{"compound": "Im-3m Fe(100)/P4/nmm BaHfN₂(001) junction", "method": "r2SCAN+rVV10", "d_min (film–substrate) [Å]": 2.01, "interface dipole Δ [eV]": 3.20}
{"compound": "P6₃/mmc MnSb(10-10)/I-42d ZnSiAs₂(101) junction", "method": "r2SCAN+rVV10", "d_min (film–substrate) [Å]": 2.50, "interface dipole Δ [eV]": 0.276}
{"compound": "Fm-3m VH₂(110)/Im-3 IrP₃(110) junction", "method": "r2SCAN+rVV10", "d_min (film–substrate) [Å]": 1.82, "interface dipole Δ [eV]": -0.478}
{"compound": "P6/mmm TaB₂(0001)/Ima2 Ca₂Ga₂O₅(110) junction", "method": "r2SCAN+rVV10", "d_min (film–substrate) [Å]": 1.83, "interface dipole Δ [eV]": 1.60}
{"compound": "Pm-3m LaMg(110) on R3m InSe(0001)", "method": "r2SCAN+rVV10", "d_min (film–substrate) [Å]": 2.54, "interface dipole Δ [eV]": -1.74}
{"compound": "Fm-3m HoAs(100)/I4/mmm Ba₂ZnN₂(001) junction", "method": "r2SCAN+rVV10", "d_min (film–substrate) [Å]": 2.32, "interface dipole Δ [eV]": 3.34}
{"compound": "Im-3m W(111)/Cmc2₁ Ca₃Ti₂O₇(100) junction", "method": "r2SCAN+rVV10", "d_min (film–substrate) [Å]": 1.95, "interface dipole Δ [eV]": 2.64}
{"compound": "P63/mmc Ta2GaC(0001) on Pnma CaTiO3(100)", "method": "r2SCAN+rVV10", "d_min (film–substrate) [Å]": 1.97, "interface dipole Δ [eV]": 1.28}
{"compound": "P63/mmc AuSn(0001) on P42/nmc ZrO2(001), fit 3", "method": "r2SCAN+rVV10", "d_min (film–substrate) [Å]": 2.25}
{"compound": "Imm2 Cu2SnTe3(010) on I4/mmm Pr2O2Te(103)", "method": "r2SCAN+rVV10", "d_min (film–substrate) [Å]": 1.97, "interface dipole Δ [eV]": 0.933}
{"compound": "Fm-3m Pt(100) on P63mc CdS(10-10), fit 4", "method": "r2SCAN+rVV10", "d_min (film–substrate) [Å]": 2.27, "interface dipole Δ [eV]": 0.886}
{"compound": "P6₃/mmc Mg(0001)/P6₃mc BeO(0001)A junction", "method": "r2SCAN+rVV10", "d_min (film–substrate) [Å]": 2.06, "interface dipole Δ [eV]": 1.46}
{"compound": "I4/mcm Fe₂B(001)/P2₁ HfZrO₄(001) [ferroelectric hafnia (100)] junction", "method": "r2SCAN+rVV10", "d_min (film–substrate) [Å]": 1.96, "interface dipole Δ [eV]": 0.471}
{"compound": "Fm-3m Ag(100)/Pa-3 RuTe₂(100) junction", "method": "r2SCAN+rVV10", "d_min (film–substrate) [Å]": 2.75, "interface dipole Δ [eV]": -0.248}
{"compound": "Pm-3m YMg(110) on R-3m Sb2Te3(0001)", "method": "r2SCAN+rVV10", "d_min (film–substrate) [Å]": 2.62, "interface dipole Δ [eV]": -0.544}
{"compound": "P-6m2 WC(10-10)/F-43m AlSb(110) junction", "method": "r2SCAN+rVV10", "d_min (film–substrate) [Å]": 1.95, "interface dipole Δ [eV]": 1.39}
{"compound": "P-6m2 LiPd(10-10)/F-43m AlAs(110) junction", "method": "r2SCAN+rVV10", "d_min (film–substrate) [Å]": 2.44, "interface dipole Δ [eV]": -0.0582}
{"compound": "P6₃mc GaN(0001)B/P6₃/mmc WSe₂(0001) junction, lattice match 2", "method": "r2SCAN+rVV10", "d_min (film–substrate) [Å]": 3.33}
{"compound": "P4₂/mnm MoO₂(001)/Ia-3 Sc₂O₃(100) junction", "method": "r2SCAN+rVV10", "d_min (film–substrate) [Å]": 1.95, "interface dipole Δ [eV]": 0.327}
{"compound": "Fm-3m Ag(111)/F-43m GaAs(111)B junction, lattice match 3", "method": "r2SCAN+rVV10", "d_min (film–substrate) [Å]": 2.50, "interface dipole Δ [eV]": 0.0253}
{"compound": "Im-3m Nb(110)/F-43m GaSb(110) junction", "method": "r2SCAN+rVV10", "d_min (film–substrate) [Å]": 2.64, "interface dipole Δ [eV]": 0.385}
{"compound": "P6/mmm TaB2(10-11) on P6322 CaTa4O11(10-12)", "method": "r2SCAN+rVV10", "d_min (film–substrate) [Å]": 2.05}
{"compound": "Fd-3m LaRh₂(111)/R-3m Sr₃P₂O₈(0001) junction", "method": "r2SCAN+rVV10", "d_min (film–substrate) [Å]": 2.70, "interface dipole Δ [eV]": 1.80}
{"compound": "I4₁/amd Sn(100)/Fm-3m GeTe(110) junction", "method": "r2SCAN+rVV10", "d_min (film–substrate) [Å]": 2.88, "interface dipole Δ [eV]": -0.466}